DFT results

[DFT-PBE] cubic Rb2SnBr6: average volume per atom = 37.0 Å³/atom
[DFT-PBEsol] InGa2N3 (Cm), -2% uniaxial strain along [010]: longest In bond length in the first coordination shell = 2.157 Å, avg. transverse strain ε_T = 0.527 %
[DFT (LDA)] orthorhombic Ti4CN3 (Pmmm), -3% biaxial strain in the (010) plane: N(E) within ~0.2 eV of E_F = 0.356 states/eV per atom, strain energy per atom = 40.73 meV atom⁻¹, mean biaxial stress (tension positive) = -25.32 GPa
[hybrid DFT (HSE06)] cubic Sr2AlBiO6 (Fm-3m), on the lattice of Sr2AlTaO6: theoretical band-gap energy = 2.10 eV
[PW91] K5CuSe3 (P-62m): theoretical band-gap energy = 0.68 eV
[DFT-PBE] rhombohedral BiAlS3 (R3c), at 0.5 GPa: theoretical band-gap energy = 1.35 eV
[vdW-DF-cx] tetragonal TiWO5 (I4mm), on the lattice of SnWO5 (remark: doubtful): harmonic mean of the directional hole effective masses = 1.565 m0
[DFT-PBEsol] rhombohedral Sn3SiO8 (R-3), +2.4% biaxial strain in the (0001) plane, other dimensions held: theoretical direct band gap = 0.897 eV
[DFT-PBE] hexagonal La4MnOS6 (P6_3mc) (remark: not the ground state): magnetic moment per atom = 0.42 Bohr magnetons per atom
[PBEsol+U] LaAuO2 (R-3m), at 10 GPa: theoretical band-gap energy = 2.35 eV
[PET-OMAD-S (machine-learned potential)] trigonal In2PAs (P3m1): formation energy per atom = -0.19 eV atom⁻¹
[DFT-PBE] orthorhombic Pb4SiGe5 (Imm2): formation energy per atom = 0.25 eV atom⁻¹